When a near-interfacial O_i defect in the SiO2-on-4H-SiC(11-20) structure (7.4 Å into the 4H-SiC from interface 2, bonded to 1 C + 1 Si at charge 0, bonded to 4 Si at charge -2) is calculated with r2SCAN (remark: one site in one model; the same calculation in HSE06 missed its lab check), the thermodynamic charge-state transition energy (0/-2) measured from the valence band top of 4H-SiC is 2.14 eV.
We ran HSE06 on interstitial C near the interface of Al2O3 on 4H-SiC(0001) (2.8 Å into the amorphous Al2O3 from interface 1, the Si face, (0001), of 4H-SiC against Al2O3, bonded to 1 Al + 2 O at charge +2, bonded to 2 Al + 1 H + 1 O at charge -2) (remark: one site in one model; the glass itself may hold the carrier; its rebonding leaves an atom further out short of a bond; the defect moves or rebonds away from this site; this method missed its lab check) and found that its thermodynamic charge-state transition energy (-1/-2) measured from the valence band top of 4H-SiC is 2.66 eV, its -1/-2 transition level below the CBM of 4H-SiC is 0.48 eV, its (-1/-2) charge transition level above the VBM of amorphous Al2O3 is 4.53 eV and its (-1/-2) charge transition level below the CBM of amorphous Al2O3 is 0.91 eV.